{"compound": "Al7MgSr2", "space_group": "P-4m2", "system": "with the lattice vectors of MgLa2Al7", "method": "DFT (r2SCAN)", "electrical resistivity at 300 K [μΩ-cm]": 15.8}
{"compound": "Au3Pd", "space_group": "P63/mmc", "method": "DFT (r2SCAN)", "electrical resistivity at 300 K [μΩ-cm]": 3.5}
{"compound": "AlMoRh", "space_group": "Imm2", "system": "with the lattice vectors of MoRhCu", "method": "DFT (PBEsol)", "electrical resistivity at 300 K [μΩ-cm]": 27.3}
{"compound": "C5Mo2NbW2", "space_group": "P3m1", "method": "DFT (r2SCAN)", "electrical resistivity at 300 K [μΩ-cm]": 24.0}